| Compound | Symmetry | System | Method | Remark | Result |
|---|---|---|---|---|---|
| Hf(OH) + O channel of gas-phase HfO(OH) dissociation | - | - | ωB97M-V//ωB97X-D3(BJ) | not checked against measurements | bond dissociation energy at 0 K 7.16 eV |
| near-interface Si dangling bond (back bonds: 2 Si, 1 O) in HfO2 on Si(001) | - | 0.5 Å into the Si from interface 1, the upper (001) face of Si against HfO2, Fermi level at the VBM of Si, against H2 molecules | HISS | one site in one model; not checked against measurements | formation energy from the H-passivated site (charge +1) 0.99 eV; formation energy from the H-passivated site (charge 0) 1.41 eV; formation energy from the H-passivated site (charge -1) 2.77 eV |
| monolayer MoS2, after replacing 2.9 S per nm² by 2 O each | - | 1.40 nm² cell | RPBE//r2SCAN+rVV10 | a rebuilt layer, which a real surface needn't reach; this coverage is unstable against its neighbours, or a lower structure was missed | shift of the vacuum level from the unmodified surface (against the potential deep in the slab) 0.26 eV |
| clean NiAl(110) surface | - | C atom (bonded to 3 H and C; one of 4 alike) of intact adsorbed SiH3(NiPr2), coverage 1.08 per nm² | PBEsol ΔSCF on r2SCAN+rVV10 geometries | its lab check passed, but had no case like this; partly dissociated, with a bond stretched by over 18%; the hole is probably overscreened in this small cell | core-level C 1s binding energy (from the Fermi level, calibrated to one measured line) 284.59 eV |
| gaseous Mo(OH)2⁻ | - | quartet, anion of: dihydroxomolybdenum | ωB97X-D3(BJ) | - | zero-point energy 0.675 eV; lowest harmonic wavenumber 87 cm-1; highest harmonic wavenumber 3831 cm-1 |
| free pair of neutral titanium and zirconium atoms | - | lowest electronic state found, head-on collision, by centre-of-mass energy | scalar-relativistic LDA | not checked against measurements | distance of closest approach (at 1 eV) 1.572 Å; distance of closest approach (at 3 eV) 1.525 Å; distance of closest approach (at 10 eV) 1.416 Å; distance of closest approach (at 30 eV) 1.252 Å; distance of closest approach (at 100 eV) 1.022 Å; distance of closest approach (at 300 eV) 0.802 Å |
| Mn substituting for Ni at the (110) twin boundary in MnP-type NiSi | - | one solute atom per 0.68 nm² | RPBE | not checked against measurements; the fracture surfaces are metastable | Rice-Wang change in the work of separation per solute atom (negative if embrittling) (solute at its most stable site on either fracture surface) 0.43 eV |
| hexagonal Lu5Ge3 | P63/mcm, #193 | r2SCAN structure | HSE06 + Boltzmann transport with a constant relaxation time | the same calculation in r2SCAN missed its lab check on Hall coefficients for a constant mean free path | ordinary weak-field Hall coefficient at 295 K (negative if electron-like) (field along a) -14.3 ×10⁻¹⁰ m³/C; ordinary weak-field Hall coefficient at 295 K (negative if electron-like) (field along c) -25.2 ×10⁻¹⁰ m³/C; ordinary weak-field Hall coefficient at 295 K (negative if electron-like) (averaged over directions) -17.9 ×10⁻¹⁰ m³/C |
| hexagonal TaN | P-6m2, #187 | WC-type structure, in biaxial tension in (0001), equal strains in the plane, free along its normal | r²SCAN | past the first instability in r2SCAN | in-plane normal stress (along [2-1-10], at the highest stress, positive in tension) 69.5 GPa; in-plane normal stress (perpendicular to [2-1-10] in the plane, at the highest stress, positive in tension) 69.5 GPa; shortest Ta-N distance (among the unstrained crystal's neighbours, at the highest stress) 2.49 Å; longest Ta-N distance (among the unstrained crystal's neighbours, at the highest stress) 2.49 Å |
| HfO2, tetragonal, S.G. P42/nmc, cation sites 3.12% In and 3.12% Nb | - | stress-free, one quasi-random Hf30InNbO64 cell | GGA-PBEsol | not checked against measurements | shortest edge of the pseudocubic cell 5.047 Å; middle edge of the pseudocubic cell 5.049 Å; longest edge of the pseudocubic cell 5.181 Å |
| CH3CH2CH2CH* on Ru(10-11) | - | - | rev-vdW-DF2 | some starts fell apart, so it may be short-lived | shortest bond from adsorbate C to surface Ru 2.06 Å; shortest bond from adsorbate H to surface Ru 1.77 Å; C-H bond length within the adsorbate 1.24 Å; longest C-C bond length within the adsorbate 1.54 Å |
| free pair of neutral neon and sodium atoms | - | lowest electronic state found, positive if the Na end is positive | scalar-relativistic r2SCAN | - | dipole moment (2.4 Å apart) -1.43 D; dipole moment (2.6 Å apart) -1.19 D; dipole moment (2.8 Å apart) -0.94 D |
| gaseous BCl3(thf) | - | name: trichloro(tetrahydrofuran)boron | PBE0-D3(BJ)//ωB97X-D3(BJ) | not checked against measurements | vertical ionization energy 9.82 eV; adiabatic ionization energy 9.42 eV; adiabatic electron affinity (the anion is rearranged) 1.61 eV; anion vertical detachment energy (the anion is rearranged) 4.58 eV |
| polar orthorhombic (Pca21) HfO2 with Y on 6.25% of the cation sites and compensating vacancies on 1.56% of the O sites | - | (001) film at -2% biaxial strain, one quasi-random Hf30Y2O63 cell, single domain, axis 1 the long one and 3 along the polarization as counted from fluorite | LDA | not checked against measurements | piezoelectric constant e33 -0.94 C/m²; piezoelectric constant e31 -0.49 C/m²; piezoelectric constant e32 -1.42 C/m²; piezoelectric constant e15 0.07 C/m²; piezoelectric constant e24 0.83 C/m² |
| octafluorocyclobutane adsorbed on amorphous SiO2 with 4.1 Si-CH3 per nm² | - | coverage 0.69 per nm², intact | HSE06-D3//r2SCAN+rVV10 | not checked against measurements; one small patch, and a learned potential made the glass | adsorption energy (negative if bound) -0.28 eV |
| β-Si3N4 | - | boron–oxygen defect pair (B_Si–O_N), in its lowest form at each charge | DD-r2SCAN | the pair may not be bound; not checked against measurements | lowest principal value of the elastic dipole (positive if it expands the crystal) (charge -2, Fermi level at the valence band top) -17.8 eV; middle principal value of the elastic dipole (positive if it expands the crystal) (charge -2, Fermi level at the valence band top) -12.8 eV; highest principal value of the elastic dipole (positive if it expands the crystal) (charge -2, Fermi level at the valence band top) 8.2 eV |